Simulation summary

non-crystalline HfO2 carrying 6.7 fluorine atoms per nm² of surface, surface Hf atom (bonded to 5 O and F, and to C of the adsorbate; 3.3 Å below the adsorbate-free surface's top heavy atom) beside intact adsorbed AlEt3, coverage 0.84 per nm² by PBEsol ΔSCF on r2SCAN+rVV10 geometries (remark: its lab check passed, but had no case like this; one small patch, and a learned potential made the glass; the surface is metastable, as it has a lower form; its calibration, in a metal, may not carry over; less sure for a transition metal in a compound) -> Hf 4f7/2 BE (vs. E_vac of the adsorbate-free surface, one-point calibration to experiment) 22.18 eV
α-cristobalite SiO2(101) with 4.9 single silanols per nm², Hf atom (in C2H3Cl2HfO2; bonded to 2 O and 2 Cl, and to 2 O of the surface) of the adsorbed product of the step O-HfCl3* + AcOH → O-HfCl2(OAc)* + HCl (earlier: HfCl4 binds at O-H and loses Cl as HCl), coverage 0.61 per nm² by HSE06 ΔSCF on r2SCAN+rVV10 geometries (remark: its lab check passed, but had no case like this; its calibration, in a metal, may not carry over; the product may have lower forms; less sure for a transition metal in a compound) -> Hf 4f7/2 BE (vs. E_vac of the adsorbate-free surface, one-point calibration to experiment) 23.28 eV